compound, functional, remark, result
SrSnO3/YLuO3 heterojunction (substrate: SrSnO3(001)), a dielectric-dependent hybrid with spin–orbit coupling, this method failed a lab check: barrier for electrons, conduction band step from the first layer to the second layer 3.179 eV
SiGe (Ge content 18.75%)/SiGe (Ge content 31.25%) heterojunction (substrate: Si0.75Ge0.25(001)), HSE06 with spin–orbit coupling, -, conduction band step from the first layer to the second layer 0.108 eV; valence band step from the second layer to the first layer -0.106 eV; calculated band gap of the first layer 1.007 eV; calculated band gap of the second layer 1.009 eV